DFT results

Calculations on Ti2W in P-3m1 with r2SCAN+rVV10 yield a shear modulus of 54 GPa and a Young's modulus E of 147 GPa. With r2SCAN, we obtain for Al2TiO5 in Pnma a B0 of 207 GPa. Calculations on ZnTcO3 in R3c (temperature: 300) with HSE06 (remark: without scattering by spins) yield a κph at room temperature along the most thermally conductive direction, from the BTE at the HSE06 level of 7.17 W/(m K), a mean lattice contribution to the thermal conductivity at room temperature with all elements monoisotopic (Boltzmann equation, HSE06) of 6.18 W/(m K), an aa component of the lattice thermal conductivity tensor at room temperature (phonon Boltzmann equation, DFT-HSE06) of 5.59 W/(m K), a HSE06-BTE κl ∥ b at room temperature of 5.59 W/(m K) and a c-axis lattice thermal conductivity at room temperature from the Boltzmann transport equation with HSE06 of 7.17 W/(m K). Calculations on the (101) surface of NaCa2SbO in P4/mmm with r2SCAN+rVV10 (remark: may be polar) yield a surface energy per unit area of 1.54 J m⁻². With Boltzmann equation in r2SCAN, we obtain for CaSn2O5 in Cmcm an off-diagonal fraction κOD/κL at room temperature (BTE, r2SCAN) of 8.45 %, a max/min LTC anisotropy at room temperature (DFT-r2SCAN + BTE) of 1.26, a κ_lat along the lowest-conductivity axis (T = 300 K, BTE, r²SCAN) of 4.08 W/(m K), a mean relative phonon linewidth at room temperature (r2SCAN) of 3.3 % and a lattice thermal conductivity (κxx + κyy + κzz)/3 at room temperature (r2SCAN, BTE) of 4.53 W/(m K). With r2SCAN+rVV10, we obtain for Mg2GeS4 in Imma an E_f of -1.01 eV atom⁻¹. Calculations on Na4Li2GeSbS2 in I4/mmm with r2SCAN yield a minimum ħω_p over polarizations of 0.08 eV, a ratio of the second-largest to the largest principal plasma energy of 1, a solar-weighted absorptance of a planar surface of 43 %, a visible light transmittance of a film 10 nm thick of 83 %, a localized surface plasmon resonance quality factor −ε1/ε2 at 633 nm of 1.32 and an optical reflectivity at a wavelength of 633 nm of 59 %. With r2SCAN, we obtain for Li2AlBS4 in I-4 an E_f of -1.17 eV atom⁻¹. With PBEsol, we obtain for Sc3C4 in I4/m a density ρ of 3.68 g/cm3, a decomposition energy ΔEd (compound minus competing phases) of 25 meV atom⁻¹ and an electronic DOS g(EF) of 0.32 per eV per atom. Calculations on the (21-30) face of Zr5IrSb3 in P6_3/mcm with r2SCAN yield a surface energy per unit area of 1.21 J m⁻². With r2SCAN+U, we obtain for Mg30ZnCrO32 in P4/mmm a phonon mean free path at 50% cumulative lattice thermal conductivity at room temperature (BTE, r2SCAN+U) of 325.3 nm and a relative weight of four-phonon processes in the scattering of heat-conducting phonons at room temperature (r2SCAN+U Boltzmann transport) of 3.9 %. With HSE06, we obtain for ScIrS3 in R-3 a computed E_gap of 1.62 eV. Calculations on Cu5TaO6 in P-1 with r2SCAN+U yield a maximum on-site magnetic moment of 0.68 μ_B, a μ_0M_s of 0.00 T and a ferromagnetic stabilization energy relative to the lowest competing magnetic order of -4 meV per magnetic atom. Calculations on ScOF in P2_1/m with r2SCAN yield a net magnetic moment μ of 0.00 μB per atom. Calculations on the (10-13) face of AlSiCN in P3m1 with r2SCAN (remark: may be polar) yield a surface energy per unit area of 3.05 J m⁻². With r2SCAN, we obtain for LiBa2Zr(PO4)3 in P63 a B0 of 48 GPa. With Meep, on r2SCAN with the gap of G0W0 from r2SCAN, we obtain for LiInSi in F-43m (gap: G0W0, wavelength: 365, period: 100, width: 30, height: 150) a wire-grid ER (365 nm) of 51.0 dB and a transmittance of the wire-grid polarizer at 365 nm of 55 %. Calculations on BiAsO3 in Pna2_1 with r2SCAN, of the electrons alone, at long wavelengths yield a birefringence of 0.104 and a RI of 2.210. With RPBE, we obtain for Y5Ir2Bi in I4/mcm (compare: mixture) a GGA-RPBE energy gap of 0.00 eV. With a fit to the RPA's screening (on r2SCAN's bands), we obtain for SrPtH4 in Immm a screening wavenumber of 1.28 Å⁻¹. With r2SCAN, we obtain for BeP2N4 in I-42d a B0 of 260 GPa. Calculations on Nb2BSe in P6_3/mmc with PBEsol yield a shear modulus of 115 GPa and a Young's modulus E of 286 GPa. With HSE06, we obtain for ZnIn2Ga2As4Te in P1 a computed smallest direct band-gap energy Eg,dir of 1.04 eV. With r2SCAN+U, we obtain for CuBe2CoO4 in P-3m1 a shear modulus of 106 GPa and a Young's modulus E of 274 GPa. Calculations on CoRu3 in P-6m2 with r2SCAN+DMFT at 600 K with a fixed double counting (remark: with mostly assumed scattering) yield a κel (DMFT, PM phase, T = 600 K) of 87.1 W/(m K). With r2SCAN, we obtain for BaS3 in P-42_1m a net magnetic moment μ of 0.00 μB per atom. Calculations on the (11-20) face of RbHg3Cd3GeAs3S12 in R3 with r2SCAN (remark: may be polar) yield a surface energy per unit area of 0.42 J m⁻². With r2SCAN+rVV10, we obtain for LaCuPO in P4/nmm a difference in reflectivity between polarization directions at a wavelength of 1064 nm of 60 points. Calculations on WMo2O6 in P42/mnm with r2SCAN+U yield a computed Kane energy EP of the lowest direct interband transition of 0.00 eV, a computed absorption onset relative to the band gap of 0.43 eV, a refractive-index anisotropy at 589 nm of 0.106 and a n at 589 nm of 3.38. Calculations on the (0001) face of NiSnO3 in R3c with r2SCAN+U (remark: may be polar) yield a surface energy per unit area of 1.88 J m⁻². With r2SCAN+U, we obtain for Mn3H2F8 in C2/m a density ρ of 3.41 g/cm3 and a decomposition energy ΔEd (compound minus competing phases) of 11 meV atom⁻¹. With Meep, on r2SCAN, we obtain for MnNi4Be3 in P4/mmm a dense-line contrast of the mask of 94.1 % and a mask ΔBF between two pitches of 10.1 nm.